We ran rev-vdW-DF2 on the (010) AlIn$_{2}$P$_{2}$As surface (Imm2, #44) (slab thickness = 12.4 Å) (remark: doubtful: it includes the strain energy of another functional's geometry) and found that its surface energy is 0.76 J/m2.
We ran GGA-PBE on a (100) film of Sc3In2N5 (about 9 Å thick ({211} on the underlying cubic axes), with Y for the outermost Sc) and found that its work function is 3.13 eV.
When Hg substituting for Al (next to 8 Al, 1 Nb, 1 Ti and 2 W) in TiNbW2Al12 (Fmmm) (1 in 24) is calculated with SevenNet-0 (machine-learned potential), the substitution energy is 0.99 eV.
We ran r²SCAN on TiSi (Cmmm) (remark: doubtful: it includes the strain energy of another functional's geometry) and found that its formation energy is -0.53 eV/atom. Experiment gives TiSi (Pnma) a formation enthalpy of -39.2 kcal/mol, or -0.85 eV/atom (298 K).